Computed values

* free-standing HfO2 slab (parent phase: tetragonal P42/nmc, orientation: (001), cation layers: 6), indexed on a 3.6 × 3.6 × 5.2 Å cell, at -1.5% biaxial strain, bare: LDA on r²SCAN+rVV10 geometries (remark: not checked against measurements; it may have no barrier to the lower form; only metastable) surface energy (mean of both faces, relative to the equally strained crystal) 1.73 J/m², energy relative to the bulk monoclinic (P21/c) phase without strain 560.7 meV per cation, magnitude of the difference between its faces' vacuum levels 0.00 eV
* a free-standing (101) film of 6 cation layers cut from rutile (P42/mnm) GeO2, 2×1 cell, with 1 × (3 O replaced by 2 N) on each face per 46 Å² cell: LDA on r²SCAN+rVV10 geometries (remark: not checked against measurements) surface energy (mean of both faces, relative to the crystal and free NH3 and H2O at 0 K) 2.65 J/m², energy relative to the bulk rutile (P42/mnm) phase and free NH3 and H2O at 0 K 639.6 meV per cation, energy change from the bare film (per 3 O replaced by 2 N, taking up NH3 and giving off H2O, negative if favorable) 2.054 eV, magnitude of the difference between its faces' vacuum levels 0.00 eV
* unsupported orthorhombic TiO2(100) film (α-PbO2 type, Pbcn, 6 cation layers), indexed on a 4.5 × 5.5 × 4.9 Å cell, with 3 H2O taken up on each face per 27 Å² cell: r²SCAN+rVV10 (remark: this method missed its lab check) surface energy (mean of both faces, relative to the crystal and free H2O at 0 K) -0.41 J/m², energy change from the bare film (per H2O taken up, negative if favorable) -1.191 eV
* vacuum-separated Hf0.5Zr0.5O2 (010) slab containing 5 cation layers and constructed from the monoclinic structure (space group P21/c), Hf and Zr in alternate planes, bare: one-shot HSE06 on r²SCAN+rVV10 orbitals and geometries (remark: not checked against measurements) surface energy (mean of both faces) 1.37 J/m², energy relative to the bulk monoclinic (P21/c) phase 453.8 meV per cation
* substrate-free cubic CeO2 film (Fm-3m fluorite phase, (111) orientation, 5 cation layers), at -2% biaxial strain, bare: one-shot HSE06 on r²SCAN+rVV10 orbitals and geometries (remark: not checked against measurements) surface energy (mean of both faces, relative to the equally strained crystal) 0.68 J/m², energy relative to the bulk cubic (fluorite, Fm-3m) phase without strain 216.1 meV per cation, energy of the equally strained crystal that it was cut from relative to the bulk cubic (fluorite, Fm-3m) phase without strain 7.3 meV per cation
* unsupported 4-cation-layer ZrO2 (100) slab cleaved from the antipolar Pbca phase, indexed on a 10.1 × 5.3 × 5.1 Å cell, bare: one-shot HSE06 on r²SCAN+rVV10 orbitals and geometries (remark: not checked against measurements; it may have no barrier to the lower form; only metastable) surface energy (mean of both faces) 1.75 J/m², energy relative to the bulk monoclinic (P21/c) phase 784.4 meV per cation
* unsupported ultrathin film of rutile-phase SnO2 (P42/mnm) consisting of 4 cation planes parallel to (110), 2×1 cell, with 1 × (3 O replaced by 2 N) on each face per 43 Å² cell: r²SCAN on r²SCAN+rVV10 geometries (remark: not checked against measurements) surface energy (mean of both faces, relative to the crystal and free NH3 and H2O at 0 K) 2.65 J/m², energy relative to the bulk rutile (P42/mnm) phase and free NH3 and H2O at 0 K 887.7 meV per cation, energy change from the bare film (per 3 O replaced by 2 N, taking up NH3 and giving off H2O, negative if favorable) 3.604 eV, magnitude of the difference between its faces' vacuum levels 0.00 eV
* 5-cation-layer free-standing (001) slab of C2/m θ-Al2O3, indexed on a 11.8 × 2.9 × 5.6 Å cell, bare: PBEsol on r²SCAN+rVV10 geometries (remark: not checked against measurements) surface energy (mean of both faces) 1.82 J/m², magnitude of the difference between its faces' vacuum levels 1.66 eV
* platinum (Pt) in Fm-3m, #225, (5 -1 1) free surface, unreconstructed, vicinal to (100): DFT-PBEsol (remark: not checked against measurements) surface energy 2.20 J/m²
* nickel (Ni) in Fm-3m, #225, (11 -1 1) free surface, unreconstructed, vicinal to (100): r²SCAN+rVV10 on rescaled PBEsol geometries (remark: not checked against measurements) surface energy 2.91 J/m²
* Rh in Fm-3m, (650) surface, unreconstructed, vicinal to (110): RPBE on rescaled PBEsol geometries (remark: not checked against measurements) surface energy 2.20 J/m²